orthorhombic ordered Nb$_{0.5}$Ta$_{0.5}$Si (010) surface (space group Amm2), d$_{slab}$ = 8.2 Å | RPBE (remark: doubtful: it includes the strain energy of another functional's geometry) | specific surface energy: 1.95 J/m^2